Relaxed structures from a DFT study of N on O's site near the interface of amorphous HfO2 on amorphous InGaZn4O7

They can include metastable forms and reference structures, such as a clean host or a free molecule. Learned potentials proposed many of the starting structures, and made any amorphous part.

A periodic cell (Ga11Hf40In11NO156Zn44, charge +4, net moment 1 μB), relaxed in r2SCAN:
263
Lattice="11 0 0 0 11 0 0 0 26.5684" pbc="T T T"
O 3.265 6.472 0.442
O 0.373 7.058 0.54
O 6.773 8.889 0.844
In 1.711 2.435 0.915
O 1.982 10.056 1.031
Zn 7.486 7.108 1.127
O 9.733 9.279 1.138
Zn 0.113 10.678 1.11
O 6.278 5.581 1.2
Zn 6.092 1.825 1.38
Zn 2.953 8.361 1.351
O 1.373 4.383 1.555
In 7.981 10.412 1.611
O 5.368 10.988 1.602
O 10.957 1.468 1.945
Zn 4.519 5.941 1.926
Zn 3.462 0.013 2.088
O 7.884 1.363 2.301
Zn 10.293 7.71 2.284
O 5.359 3.287 2.368
Zn 5.611 9 2.536
O 2.715 1.736 2.566
O 8.947 4.032 2.629
Zn 6.965 4.316 2.609
Ga 9.394 2.275 2.739
O 8.5 7.115 2.789
O 4.213 7.748 2.778
Zn 1.505 5.073 3.321
O 3.511 5.353 3.546
O 7.095 9.814 3.578
In 3.831 3.169 3.736
O 0.149 6.411 3.672
Zn 1.051 1.748 3.756
O 4.013 10.438 3.947
O 10.314 9.061 3.988
In 9.062 5.573 4.143
Zn 5.813 0.121 4.339
O 10.047 1.779 4.47
O 1.804 3.433 4.47
O 7.084 4.771 4.544
O 2.209 8.263 4.53
Zn 8.289 8.601 4.509
Ga 3.626 6.958 4.57
Ga 0.445 7.837 4.835
Zn 10.189 10.84 4.755
O 5.101 1.962 4.959
O 1.311 0.198 5.104
Ga 2.773 9.931 5.153
Zn 6.453 3.246 5.461
O 5.093 7.311 5.612
O 8.3 7.064 5.675
O 10.079 4.834 5.868
Zn 1.08 4.554 5.959
Zn 6.53 6.035 6.038
Zn 9.597 2.935 6.104
O 8.913 10.279 6.115
O 2.406 5.991 6.204
O 6.014 10.755 6.346
O 0.116 7.797 6.628
Ga 1.202 1.227 6.673
Zn 4.679 1.224 6.718
O 7.801 2.297 6.71
Zn 5.388 8.89 6.681
O 5.369 4.391 6.818
Ga 7.694 0.386 6.934
O 0.464 2.868 6.942
O 3.3 9.38 6.873
In 9.478 6.436 7.343
O 2.877 1.016 7.415
Zn 3.716 5.161 7.422
Zn 10.205 9.439 7.394
Zn 1.993 7.534 7.555
O 0.123 0.165 7.734
O 7.642 5.378 7.938
O 6.354 8.228 8.29
In 6.572 3.531 8.388
O 5.222 1.907 8.48
Ga 2.645 10.33 8.466
Zn 0.621 3.764 8.744
O 7.684 0.16 8.757
O 2.594 4.018 8.822
O 10.68 5.459 8.788
O 3.485 6.762 8.781
O 9.399 8.265 8.777
O 1.473 8.939 8.879
Zn 3.293 2.226 9.192
Zn 4.611 8.242 9.317
Ga 0.216 0.792 9.479
In 6.712 6.331 9.523
Zn 5.712 0.411 9.576
O 4.181 10.116 9.598
O 2.025 0.624 9.848
In 7.697 9.233 9.777
O 10.715 2.477 9.874
O 5.303 4.791 9.982
In 10.938 8.803 10.335
Zn 8.176 1.239 10.443
O 7.318 3.012 10.392
In 3.23 5.377 10.375
O 10.096 10.735 10.432
Ga 10.219 5.796 10.51
O 6.027 7.871 10.768
O 8.352 6.022 10.88
O 3.995 1.985 11.052
O 6.801 10.85 11.104
O 0.455 6.982 11.209
Zn 5.512 3.243 11.307
O 8.84 8.77 11.533
In 3.302 10.843 11.518
Zn 8.331 4.167 11.627
Zn 10.712 2.523 11.824
O 10.329 4.441 11.785
O 1.527 9.661 11.948
O 2.185 4.47 12.013
O 3.613 6.746 12.06
O 9.013 1.502 12.272
Zn 2.008 7.836 12.313
Zn 9.285 10.518 12.259
Zn 2.669 2.553 12.401
Ga 5.102 7.804 12.358
Zn 8.136 7.281 12.52
O 4.53 9.501 12.68
Zn 6.169 10.664 12.928
Zn 0.55 5.427 13.032
O 0.913 1.675 13.13
O 5.076 3.914 13.096
Zn 3.457 5.074 13.446
O 3.688 0.773 13.473
O 6.319 7.011 13.485
Zn 0.911 10.698 13.528
O 8.083 4.027 13.562
O 6.446 1.501 13.742
Ga 8.157 2.186 13.808
O 9.408 6.646 13.844
Zn 6.342 4.985 14.012
O 1.262 7.117 13.957
O 10.037 9.957 13.99
O 2.899 3.092 14.365
Zn 10.569 8.093 14.35
O 6.904 9.566 14.375
Hf 4.747 2.16 14.644
O 10.952 4.277 14.664
Zn 3.829 10.195 14.753
Hf 1.058 2.679 15.009
O 9.157 1.433 15.145
O 1.862 9.912 15.059
Hf 9.189 5.205 15.239
O 3.107 5.708 15.215
O 4.151 8.301 15.348
Hf 8.481 10.328 15.398
O 7.184 5.858 15.551
Hf 6.361 7.812 15.554
Hf 2.312 7.523 15.755
O 5.168 3.767 15.937
O 4.615 0.748 16.104
O 8.177 3.725 16.226
O 8.242 8.32 16.192
O 0.571 1.249 16.298
O 0.331 8.125 16.253
O 7.37 0.557 16.598
O 1.986 3.248 16.784
Hf 0.857 10.305 16.81
Hf 3.442 4.619 16.89
O 9.804 10.076 16.874
O 9.579 6.016 17.02
O 5.431 6.587 17.049
O 5.807 9.213 17.127
Hf 8.725 2.052 17.197
Hf 6.613 4.739 17.33
O 2.483 8.916 17.497
Hf 9.801 7.998 17.595
Hf 5.723 0.154 17.701
O 2.753 6.388 17.651
O 10.335 3.476 17.987
Hf 4.403 8.034 18.051
O 1.791 0.327 18.389
Hf 0.946 2.218 18.352
O 7.289 2.892 18.366
O 4.86 4.412 18.391
O 10.069 1.087 18.482
O 7.648 5.8 18.818
O 0.064 9.417 18.788
O 0.09 6.583 18.93
O 4.288 10.043 18.992
O 7.399 0.264 19.137
O 2.31 3.965 19.131
Hf 9.602 5.065 19.052
O 5.054 1.631 19.215
O 8.571 8.627 19.238
Hf 1.937 9.481 19.458
O 5.634 7.642 19.63
Hf 9.264 10.624 19.59
Hf 1.703 5.802 19.822
O 2.966 7.658 19.949
Hf 4.215 3.465 20.036
Hf 7.213 2.117 20.391
O 8.695 3.636 20.387
Hf 7.516 7.315 20.36
O 0.813 1.973 20.457
Hf 4.399 0.217 20.61
O 0.068 4.628 20.616
O 9.153 6.305 20.847
O 8.985 1.125 20.95
O 5.928 3.68 21.025
O 2.479 10.613 21.027
O 3.559 5.245 21.104
O 0.871 8.588 21.157
O 3.469 1.99 21.275
Hf 10.189 2.748 21.348
Hf 4.524 7.391 21.33
O 6.117 0.68 21.506
O 10.06 9.84 21.575
N 10.631 8.623 21.692
O 4.799 9.41 21.721
O 6.159 6.28 21.891
O 1.339 6.18 22.108
Hf 1.829 1.11 22.172
O 7.406 8.517 22.191
Hf 10.277 5.849 22.381
O 7.466 2.692 22.742
O 10.912 1.41 22.891
Hf 6.562 4.448 22.912
Hf 6.365 10.219 22.858
O 10.198 3.965 23.038
Hf 2.877 4.855 23.038
O 3.546 7.307 23.085
O 1.8 3.213 23.237
Hf 1.518 8.06 23.216
O 8.056 0.157 23.424
O 8.388 5.881 23.376
O 1.067 10.15 23.361
O 4.654 3.887 23.616
O 2.952 0.833 23.83
Hf 9.952 10.734 23.833
Hf 7.428 7.535 24.092
O 10.977 7.158 24.157
O 5.659 0.626 24.323
O 8.933 8.927 24.401
Hf 0.129 2.773 24.547
O 5.889 8.923 24.481
Hf 7.469 1.766 24.697
O 2.498 5.85 24.709
O 5.825 6.242 24.821
O 9.51 1.597 24.936
O 7.542 3.914 24.94
O 2.395 8.62 24.946
Hf 4.06 2.217 24.96
Zn 9.046 5.066 25.249
Hf 4.081 7.329 25.212
Hf 2.049 10.612 25.309
O 10.859 4.436 25.647
O 10.954 10.073 25.588
O 1.062 1.414 25.771
O 8.527 6.881 25.941
Hf 10.152 8.171 25.869
O 2.808 3.442 25.961
O 5.729 2.601 26.066
Zn 6.123 4.596 26.122
Hf 5.565 10.347 26.143
O 3.753 0.516 26.165
O 7.371 0.347 26.292
Hf 1.495 5.49 26.492
O 4.34 8.773 26.564

A periodic cell (Ga11Hf40In11NO156Zn44, charge +2, net moment 1 μB), relaxed in r2SCAN:
263
Lattice="11 0 0 0 11 0 0 0 26.5684" pbc="T T T"
O 4.311 8.78 0.015
O 4.997 2.887 0.135
O 0.067 7.121 0.353
O 3.055 6.516 0.536
O 9.748 9.478 0.822
O 6.737 8.985 0.871
In 1.46 2.537 1.003
Zn 7.395 7.168 1.102
Zn 0.079 10.848 1.118
O 1.88 10.055 1.179
O 6.214 5.631 1.379
Zn 2.855 8.412 1.358
O 5.242 0.049 1.542
O 1.22 4.529 1.525
Zn 5.945 1.881 1.574
In 7.996 10.49 1.58
Zn 4.423 6.064 1.924
Zn 10.22 7.808 2.034
Zn 3.354 0.083 2.079
O 10.869 1.565 2.141
O 7.836 1.422 2.329
Zn 5.532 9.165 2.49
O 2.659 1.852 2.553
O 8.945 4.139 2.687
Zn 6.983 4.462 2.725
O 8.484 7.262 2.749
Ga 9.292 2.371 2.848
O 4.185 7.853 2.794
O 5.539 3.244 2.858
Zn 1.46 5.201 3.277
O 3.449 5.448 3.568
O 0.109 6.558 3.6
O 7.041 9.936 3.57
Zn 0.995 1.839 3.823
In 3.742 3.239 3.799
O 10.261 9.223 3.876
O 3.971 10.534 3.947
In 9.085 5.723 4.134
Zn 5.759 0.209 4.387
Zn 8.241 8.677 4.412
O 1.722 3.549 4.465
Ga 3.628 7.081 4.536
O 9.94 1.883 4.58
O 2.18 8.352 4.562
O 7.169 4.85 4.679
Ga 0.377 7.997 4.739
Zn 10.107 10.948 4.732
O 1.276 0.289 5.133
O 4.959 1.995 5.093
Ga 2.745 10.026 5.162
Zn 6.326 3.316 5.386
O 5.067 7.367 5.638
O 8.296 7.197 5.656
O 10.07 4.948 5.875
Zn 1.044 4.649 5.978
Zn 9.523 3.072 6.143
Zn 6.534 6.114 6.078
O 8.889 10.373 6.126
O 2.361 6.053 6.281
O 6.002 10.805 6.386
O 0.076 7.916 6.551
Ga 1.152 1.302 6.706
O 7.738 2.382 6.749
Zn 5.383 8.945 6.698
Zn 4.639 1.234 6.81
O 5.336 4.459 6.844
Ga 7.675 0.47 6.95
O 3.305 9.476 6.872
O 0.426 2.949 6.961
In 9.472 6.534 7.322
Zn 10.172 9.517 7.367
O 2.82 1.086 7.472
Zn 3.7 5.235 7.452
Zn 1.964 7.592 7.526
O 0.104 0.219 7.766
O 7.635 5.456 7.928
O 6.353 8.273 8.306
In 6.572 3.572 8.359
O 5.211 1.955 8.534
Ga 2.641 10.38 8.476
O 7.692 0.205 8.77
Zn 0.614 3.816 8.758
O 10.664 5.512 8.766
O 3.487 6.815 8.83
O 9.403 8.322 8.764
O 2.583 4.066 8.873
O 1.475 8.976 8.857
Zn 3.284 2.278 9.224
Zn 4.621 8.285 9.352
Ga 0.224 0.83 9.506
In 6.717 6.362 9.543
Zn 5.733 0.455 9.601
O 4.192 10.166 9.591
In 7.7 9.265 9.784
O 2.026 0.657 9.892
O 10.711 2.512 9.888
O 5.319 4.821 10.006
In 10.946 8.829 10.314
Zn 8.201 1.28 10.448
O 7.331 3.045 10.383
In 3.258 5.416 10.412
O 10.108 10.758 10.444
Ga 10.23 5.819 10.499
O 6.044 7.898 10.789
O 8.37 6.032 10.882
O 4.016 2.021 11.071
O 6.841 10.883 11.113
O 0.475 7.009 11.176
Zn 5.534 3.282 11.322
O 8.863 8.775 11.529
In 3.33 10.88 11.521
Zn 8.355 4.173 11.627
Zn 10.727 2.535 11.845
O 10.351 4.454 11.764
O 1.571 9.662 11.915
O 2.209 4.512 12.048
O 3.674 6.752 12.108
Zn 2.057 7.839 12.246
O 9.029 1.514 12.293
Zn 9.307 10.53 12.257
Zn 2.684 2.59 12.393
Ga 5.151 7.825 12.414
Zn 8.195 7.278 12.533
O 4.598 9.549 12.616
Zn 6.229 10.684 12.937
Zn 0.552 5.429 13.036
O 0.953 1.659 13.106
O 5.095 3.932 13.128
O 3.712 0.787 13.485
Zn 3.453 5.078 13.541
O 6.406 6.993 13.477
Zn 0.971 10.679 13.512
O 8.104 4.006 13.557
O 6.466 1.518 13.763
O 9.499 6.571 13.808
Ga 8.19 2.173 13.86
O 1.353 7.107 13.894
O 10.112 9.928 13.942
Zn 6.375 4.989 14.024
O 2.927 3.107 14.335
Zn 10.624 8.053 14.289
O 6.952 9.559 14.359
O 10.972 4.22 14.624
Hf 4.768 2.17 14.666
Zn 3.942 10.192 14.69
Hf 1.1 2.649 15.003
O 1.977 9.843 15.002
O 4.284 8.262 15.073
O 9.207 1.393 15.163
Hf 9.211 5.123 15.222
O 3.106 5.704 15.357
Hf 8.556 10.302 15.369
O 7.226 5.813 15.578
Hf 2.452 7.599 15.631
Hf 6.412 7.786 15.571
O 5.178 3.725 15.991
O 4.654 0.697 16.102
O 0.455 8.086 16.145
O 8.351 8.261 16.074
O 0.664 1.172 16.243
O 8.211 3.636 16.241
O 7.396 0.488 16.575
O 2.041 3.196 16.749
O 9.905 10.046 16.796
Hf 0.946 10.242 16.762
Hf 3.49 4.571 17.03
O 9.698 5.918 16.962
O 5.44 6.544 17.056
O 5.825 9.11 17.131
Hf 8.731 1.959 17.304
Hf 6.699 4.692 17.388
O 2.651 8.8 17.447
Hf 9.945 7.89 17.478
Hf 5.748 0.085 17.682
O 10.418 3.422 17.973
O 2.91 6.264 17.995
Hf 4.477 7.897 18.231
O 1.895 0.253 18.313
Hf 1.024 2.154 18.341
O 7.379 2.932 18.441
O 10.181 1.034 18.504
O 4.979 4.324 18.457
O 0.195 9.268 18.615
O 7.802 5.802 18.811
O 0.139 6.532 18.926
O 8.63 8.608 18.9
O 4.472 9.938 19.042
O 7.594 0.381 19.057
O 2.414 3.812 19.071
Hf 9.716 4.994 19.069
O 5.11 1.528 19.207
Hf 2.013 9.484 19.458
Hf 9.341 10.487 19.554
Hf 1.837 5.774 19.833
O 5.718 7.384 19.762
Hf 4.268 3.346 20.058
O 3 7.744 20.123
Hf 7.741 7.479 20.272
O 8.896 3.497 20.402
O 0.975 1.893 20.463
Hf 7.389 2.052 20.521
O 0.175 4.593 20.618
Hf 4.608 0.132 20.679
O 9.216 6.362 20.94
O 2.654 10.65 20.9
O 6.011 3.567 21.041
O 3.506 5.12 21.006
N 0.239 9.678 21.034
O 9.242 0.943 21.081
O 8.417 9.479 21.29
O 3.716 1.88 21.447
Hf 10.393 2.691 21.432
O 6.389 0.507 21.528
Hf 4.709 7.391 21.568
O 4.954 9.426 21.787
O 1.39 6.352 21.998
O 10.961 8.723 21.971
O 6.774 7.726 22.134
Hf 1.977 1.061 22.164
Hf 10.437 5.792 22.386
Hf 6.804 9.811 22.644
O 7.653 2.561 22.695
O 5.288 5.789 22.657
Hf 9.859 10.367 22.806
O 0.004 1.239 22.938
O 1.757 3.402 22.889
Hf 6.463 4.15 23.023
Hf 3.088 4.847 23.023
O 10.266 3.93 23.066
O 3.506 7.574 23.215
O 1.96 10.12 23.223
Hf 1.555 8.107 23.318
O 8.078 5.521 23.429
O 8.169 0.056 23.554
O 4.538 3.58 23.746
O 8.651 8.597 23.863
O 10.876 7.015 24.046
O 2.335 1.35 24.162
Hf 7.186 7.178 24.252
O 5.996 8.991 24.445
O 5.619 0.934 24.53
Hf 0.511 2.665 24.578
O 10.807 9.878 24.619
Hf 7.679 1.624 24.696
O 2.474 5.812 24.687
Zn 9.029 4.276 24.835
O 9.525 2.24 25.048
O 7.096 3.651 25.036
Hf 4.051 2.138 25.141
O 2.034 8.482 25.242
O 5.615 6.278 25.304
Hf 3.896 7.328 25.333
Hf 1.879 10.588 25.269
O 10.853 4.414 25.539
Hf 9.948 8.233 25.504
O 2.229 3.314 25.792
O 8.337 7.036 25.923
O 3.654 0.268 26.002
O 0.724 1.06 26.149
Hf 5.56 10.334 26.063
O 7.362 0.405 26.321
Zn 5.909 4.566 26.327
Hf 1.245 5.572 26.388

A periodic cell (Ga11Hf40In11NO156Zn44, charge +3, net moment 2 μB), relaxed in r2SCAN:
263
Lattice="11 0 0 0 11 0 0 0 26.5684" pbc="T T T"
O 4.276 8.762 0.023
O 4.993 2.849 0.066
O 0.019 7.087 0.345
O 3.024 6.483 0.572
O 9.709 9.458 0.805
O 6.713 8.98 0.861
In 1.452 2.485 1.002
Zn 7.372 7.159 1.083
Zn 0.054 10.812 1.13
O 1.862 10.029 1.168
O 6.198 5.627 1.379
Zn 2.852 8.398 1.41
O 5.205 0.027 1.54
O 1.192 4.47 1.549
Zn 5.908 1.858 1.556
In 7.967 10.482 1.588
Zn 4.419 6.043 1.967
Zn 10.201 7.806 2.047
Zn 3.329 0.058 2.105
O 10.846 1.532 2.137
O 7.805 1.41 2.35
Zn 5.519 9.139 2.505
O 2.639 1.828 2.563
O 8.928 4.122 2.676
Zn 6.965 4.434 2.719
O 8.463 7.249 2.735
Ga 9.275 2.354 2.846
O 5.475 3.266 2.769
O 4.171 7.834 2.819
Zn 1.447 5.181 3.287
O 3.431 5.433 3.587
O 0.103 6.553 3.587
O 7.027 9.918 3.565
Zn 0.976 1.836 3.824
In 3.735 3.225 3.801
O 10.254 9.214 3.853
O 3.969 10.534 3.96
In 9.075 5.711 4.12
Zn 5.763 0.207 4.382
Zn 8.235 8.671 4.412
O 1.722 3.533 4.478
O 9.941 1.881 4.577
Ga 3.593 7.048 4.59
O 2.168 8.352 4.555
O 7.155 4.847 4.663
Ga 0.369 7.993 4.731
Zn 10.116 10.94 4.724
O 1.266 0.279 5.131
O 4.992 2.005 5.07
Ga 2.739 10.019 5.167
Zn 6.347 3.32 5.417
O 8.297 7.189 5.645
O 5.064 7.364 5.647
O 10.081 4.952 5.86
Zn 1.056 4.659 5.977
Zn 9.539 3.076 6.141
Zn 6.535 6.116 6.071
O 8.891 10.366 6.109
O 2.389 6.075 6.257
O 6.007 10.81 6.381
O 0.082 7.922 6.546
Ga 1.16 1.309 6.696
O 7.752 2.388 6.747
Zn 5.392 8.948 6.694
Zn 4.656 1.252 6.795
Ga 7.686 0.473 6.935
O 5.347 4.464 6.851
O 3.303 9.46 6.873
O 0.44 2.959 6.961
In 9.48 6.538 7.309
O 2.835 1.088 7.445
Zn 10.18 9.528 7.358
Zn 3.715 5.253 7.457
Zn 1.986 7.624 7.516
O 0.103 0.235 7.76
O 7.648 5.465 7.927
O 6.366 8.285 8.306
In 6.589 3.585 8.368
O 5.222 1.968 8.527
Ga 2.66 10.397 8.469
O 10.682 5.524 8.748
O 7.713 0.216 8.755
Zn 0.633 3.83 8.754
O 3.5 6.832 8.83
O 9.411 8.336 8.759
O 2.601 4.087 8.871
O 1.488 9 8.856
Zn 3.303 2.297 9.215
Zn 4.637 8.301 9.355
Ga 0.245 0.851 9.496
In 6.731 6.385 9.536
Zn 5.766 0.465 9.579
O 4.214 10.187 9.58
In 7.716 9.281 9.784
O 2.05 0.688 9.873
O 10.728 2.532 9.889
O 5.342 4.838 10.012
In 10.948 8.852 10.293
Zn 8.247 1.292 10.428
O 7.355 3.054 10.385
In 3.285 5.43 10.413
O 10.129 10.788 10.444
Ga 10.252 5.841 10.478
O 6.067 7.923 10.796
O 8.393 6.054 10.867
O 4.028 2.054 11.072
O 0.498 7.034 11.147
O 6.879 10.905 11.098
Zn 5.557 3.294 11.321
O 8.897 8.805 11.534
In 3.365 10.921 11.502
Zn 8.383 4.194 11.61
Zn 10.759 2.564 11.842
O 10.378 4.483 11.754
O 1.606 9.706 11.906
O 2.241 4.539 12.063
O 3.702 6.787 12.108
Zn 2.078 7.869 12.176
O 9.065 1.533 12.284
Zn 9.352 10.553 12.268
Zn 2.712 2.617 12.42
Ga 5.173 7.868 12.429
Zn 8.219 7.296 12.507
O 4.646 9.61 12.604
Zn 6.297 10.695 12.922
Zn 0.58 5.455 13.014
O 0.971 1.712 13.134
O 5.119 3.95 13.134
O 3.703 0.846 13.481
O 8.136 4.029 13.549
Zn 3.487 5.112 13.546
O 6.446 7.018 13.465
Zn 1.014 10.729 13.49
O 6.485 1.53 13.744
Ga 8.204 2.192 13.822
O 9.523 6.606 13.795
O 1.37 7.154 13.837
Zn 6.413 5.019 13.998
O 10.156 9.969 13.973
Zn 10.645 8.085 14.267
O 2.957 3.161 14.385
O 6.994 9.579 14.375
O 0.002 4.26 14.631
Hf 4.797 2.187 14.656
Zn 4.005 10.237 14.663
Hf 1.125 2.697 15.029
O 4.357 8.29 14.977
O 2.022 9.906 14.991
O 9.172 1.401 15.154
Hf 9.238 5.176 15.212
O 3.122 5.765 15.37
Hf 8.589 10.292 15.402
Hf 2.501 7.683 15.51
O 7.25 5.829 15.575
Hf 6.46 7.798 15.559
O 5.214 3.734 15.99
O 4.722 0.694 16.082
O 0.506 8.121 16.119
O 8.395 8.265 16.091
O 8.243 3.681 16.234
O 0.597 1.222 16.254
O 7.467 0.445 16.669
Hf 0.944 10.284 16.726
O 2.052 3.217 16.804
O 9.937 10.037 16.861
Hf 3.518 4.586 17.006
O 9.737 5.935 16.966
O 5.434 6.485 17.02
Hf 8.8 2.008 17.23
O 5.843 9.067 17.154
Hf 6.706 4.655 17.377
O 2.777 8.738 17.362
Hf 10.045 7.881 17.504
Hf 5.764 0.052 17.697
O 10.415 3.421 17.974
O 2.972 6.181 18.114
O 1.949 0.294 18.231
Hf 4.522 7.785 18.225
Hf 1.016 2.16 18.378
O 7.386 2.849 18.405
O 10.128 1.031 18.53
O 4.977 4.273 18.461
O 0.381 9.203 18.616
O 7.797 5.778 18.804
O 0.159 6.499 18.946
O 8.717 8.58 18.936
O 4.423 9.922 19.04
Hf 9.71 4.986 19.084
O 7.432 0.245 19.171
O 5.083 1.515 19.235
O 2.37 3.766 19.185
Hf 2.233 9.482 19.285
Hf 9.223 10.521 19.557
O 5.736 7.346 19.774
Hf 1.833 5.751 19.884
Hf 4.236 3.331 20.071
O 3.017 7.72 20.139
Hf 7.753 7.471 20.268
O 8.84 3.505 20.406
O 0.905 1.837 20.481
Hf 7.336 2.045 20.518
O 0.126 4.557 20.649
Hf 4.567 0.134 20.703
O 9.214 6.359 20.939
O 2.589 10.582 20.871
O 9.156 0.958 21.071
O 5.978 3.551 21.06
O 3.553 5.138 21.084
N 0.062 9.826 21.082
O 3.636 1.838 21.449
Hf 10.322 2.665 21.441
O 8.443 9.502 21.351
O 6.316 0.531 21.584
Hf 4.713 7.373 21.58
O 0.135 8.708 21.649
O 4.898 9.414 21.8
O 1.345 6.292 22.033
Hf 1.897 0.984 22.149
O 6.79 7.806 22.101
Hf 10.345 5.723 22.43
O 7.649 2.561 22.71
O 5.504 5.893 22.705
Hf 6.732 9.834 22.675
O 1.693 3.374 22.906
Hf 9.73 10.354 22.946
O 10.93 1.189 22.958
Hf 6.453 4.141 23.016
Hf 2.969 4.822 23.048
O 10.224 3.856 23.095
O 3.487 7.463 23.227
O 1.902 10.057 23.208
Hf 1.551 8.049 23.327
O 8.169 5.53 23.412
O 8.101 0.102 23.6
O 4.503 3.614 23.713
O 8.607 8.629 23.867
O 10.815 7.046 23.993
O 2.291 1.301 24.134
Hf 7.109 7.136 24.182
O 5.965 8.982 24.441
O 5.586 0.912 24.501
Hf 0.457 2.622 24.592
O 10.773 9.832 24.631
O 2.395 5.792 24.722
Hf 7.617 1.67 24.753
Zn 9.005 4.294 24.887
O 7.074 3.698 25.033
Hf 4.016 2.12 25.089
O 9.478 2.224 25.106
O 2.018 8.452 25.232
O 5.581 6.272 25.314
Hf 1.863 10.555 25.275
Hf 3.849 7.282 25.381
O 10.83 4.399 25.541
Hf 9.885 8.191 25.526
O 2.197 3.266 25.782
O 8.275 7.002 25.874
O 3.627 0.258 25.982
O 0.694 1.014 26.142
Hf 5.523 10.316 26.074
O 7.302 0.427 26.348
Zn 5.859 4.562 26.346
Hf 1.21 5.535 26.437
